Computed values

We ran r²SCAN on the Ca-Mg-Pd compound CaMg4Pd5 [P4/mmm] and found that its avg. Bader charge (Ca) is 1.30 e, its avg. Bader charge (Mg) is 1.58 e and its avg. Bader charge (Pd) is -1.52 e.